{"formula": "SnSbF5", "sg": "Cc, monoclinic", "xc": "r2SCAN meta-GGA", "elastic constant (C11) [GPa]": 38.6, "elastic constant (C12) [GPa]": 4.8, "elastic constant (C13) [GPa]": 12.2, "elastic constant (C22) [GPa]": 26.2, "elastic constant (C23) [GPa]": 8.1, "elastic constant (C33) [GPa]": 34.0}
{"formula": "NaTl2PS4", "sg": "I-42m, tetragonal", "xc": "r2SCAN+rVV10", "hole mass (in the ab plane) [m_e]": 0.79, "hole mass (along c) [m_e]": 2.3}
{"formula": "Sc2CoAgSn2", "sg": "P3m1, trigonal", "xc": "r2SCAN meta-GGA", "magnetic moment [μB per atom]": 0.00}
{"formula": "K2AlF5·H2O", "sg": "Cmcm, orthorhombic", "xc": "r2SCAN meta-GGA", "electrons per atom (filled shells, H 1s)": 0.3, "band centre from the valence band top (filled shells, H 1s) [eV]": -5.54, "electrons per atom (filled shells, F 2p)": 5.7, "band centre from the valence band top (filled shells, F 2p) [eV]": -2.19}
{"formula": "GaSiO3", "sg": "P-31m, trigonal", "xc": "r2SCAN shifted to the HSE06 gap", "onset of direct absorption at 1 per μm [eV]": 5.48, "theoretical onset above band gap [eV]": 0.03, "onset of direct absorption at 10 per μm [eV]": 6.38, "direct absorption at 589 nm [per μm]": 0.00, "efficiency of an ideal solar cell 0.5 μm thick by direct absorption [%]": 0.0}
{"formula": "K2LiAsF6", "sg": "Fm-3m", "xc": "r2SCAN meta-GGA", "formation energy [eV per atom]": -2.71}
{"formula": "Sc8GeAs3Se4", "sg": "R-3m, rhombohedral", "xc": "r2SCAN meta-GGA", "unscreened plasma energy of free electrons [eV]": 4.16, "least unscreened plasma energy over polarisations [eV]": 3.95, "lowest plasmon [eV]": 17.85, "sunlight absorbed by an opaque piece [%]": 61, "daylight through a 10 nm film [%]": 44, "width of hyperbolic range [eV]": 0.00}
{"formula": "Fr2LiF3", "sg": "C2/m, monoclinic", "xc": "r2SCAN meta-GGA", "electron density of states mass [m_e]": 0.38, "effective density of conduction states at 300 K [per cm³]": 5.9e+18, "distance to the next conduction band [eV]": 1.56, "hole mass [m_e]": 3.7, "hole density of states mass [m_e]": 7.6, "effective density of valence states at 300 K [per cm³]": 5.3e+20}
{"formula": "Ba2LaNpO6", "sg": "P21/c", "xc": "r2SCAN+U", "electrons per atom (filled shells, Np 6d)": 1.6, "band centre from the valence band top (filled shells, Np 6d) [eV]": -3.77, "electrons per atom (filled shells, Np 5f)": 3.6, "band centre from the valence band top (filled shells, Np 5f) [eV]": -1.67, "electrons per atom (filled shells, O 2p)": 4.8, "band centre from the valence band top (filled shells, O 2p) [eV]": -2.82}
{"formula": "Sr2BiPoO6", "sg": "P21/c, monoclinic", "xc": "r2SCAN meta-GGA", "volume [Å³ per atom]": 15.7}
{"formula": "Hf2MoFe5B2", "sg": "P4/mbm, tetragonal", "xc": "r2SCAN meta-GGA", "volume [Å³ per atom]": 11.6}
{"formula": "HfZrIn", "sg": "I4mm, tetragonal", "xc": "r2SCAN meta-GGA", "remark": "metallic, and in good metals electrons carry most of the heat", "electronic thermal conductivity by Wiedemann Franz at 300 K [W/(m K)]": 16, "bulk over shear modulus": 3.47, "longitudinal sound speed [km/s]": 3.99, "transverse sound speed [km/s]": 1.82, "mean sound speed [km/s]": 2.05, "Debye temperature [K]": 217, "minimum lattice thermal conductivity [W/(m K)]": 0.54}
{"formula": "TlNpSbO6", "sg": "Imma", "xc": "r2SCAN+U", "volume [Å³ per atom]": 17.0}
{"formula": "RbNpS2", "sg": "R-3m", "xc": "HSE06 hybrid DFT", "theoretical least direct gap [eV]": 1.46}
{"formula": "MoRhP", "sg": "Pnma, orthorhombic", "xc": "r2SCAN meta-GGA", "reflectance (450 nm) [%]": 51, "reflectance (550 nm) [%]": 56, "reflectance (633 nm) [%]": 55, "reflectance (650 nm) [%]": 55}
{"formula": "NpPuTe6", "sg": "Amm2, orthorhombic", "xc": "r2SCAN+rVV10", "volume [Å³ per atom]": 30.6}
{"formula": "BaAgZnSb2", "sg": "I-4m2, tetragonal", "xc": "r2SCAN+rVV10", "formation energy [eV per atom]": -0.54}
{"formula": "Na3LaY2Te6", "sg": "C2/m, monoclinic", "xc": "r2SCAN+rVV10", "electrons per atom (filled shells, Te 5p)": 4.8, "band centre from the valence band top (filled shells, Te 5p) [eV]": -1.64}
{"formula": "Ba2Ni2Ge2N", "sg": "C2/m, monoclinic", "xc": "r2SCAN meta-GGA", "electrons per atom (filled shells, Ba 5p)": 6.0, "band centre from the Fermi level (filled shells, Ba 5p) [eV]": -13.59, "electrons per atom (filled shells, Ni 3d)": 8.7, "band centre from the Fermi level (filled shells, Ni 3d) [eV]": -2.42, "electrons per atom (filled shells, Ge 4s)": 1.6, "band centre from the Fermi level (filled shells, Ge 4s) [eV]": -8.56}
{"formula": "Pd3Pt2Sb2", "sg": "C2/m, monoclinic", "xc": "r2SCAN meta-GGA", "field gradient Vzz (Sb) [×10²¹ V/m²]": -6.03, "field gradient's asymmetry (Sb)": 0.38, "quadrupole coupling size (Sb) [MHz]": 79.2, "highest NQR line (Sb) [MHz]": 23.1}
{"formula": "Hf4Te5S", "sg": "C2/m, monoclinic", "xc": "r2SCAN+rVV10", "interband ε2 (0.5 eV)": 11, "interband ε2 (0.75 eV)": 8.7, "interband ε2 (1 eV)": 7.1, "interband ε2 (1.25 eV)": 8.1, "interband ε2 (1.5 eV)": 12, "interband ε2 (2 eV)": 24}
{"formula": "Ta2FeNi9", "sg": "P4/mmm, tetragonal", "xc": "r2SCAN meta-GGA", "colour CIELAB (L*)": 83, "colour CIELAB (a*)": 0.00, "colour CIELAB (b*)": 0.00, "colour CIELAB (C*)": 0.00}
{"formula": "C14H18Cl2HgN2", "sg": "P-4b2, tetragonal", "xc": "r2SCAN+SOC", "r2SCAN gap with the coupling [eV]": 3.03}
{"formula": "CsRbAl2F8", "sg": "R-3, rhombohedral", "xc": "r2SCAN meta-GGA", "mean Bader basin volume (Cs) [Å³]": 37.0, "mean Bader basin volume (Rb) [Å³]": 27.1, "mean Bader basin volume (Al) [Å³]": 3.5, "mean Bader basin volume (F) [Å³]": 19.1}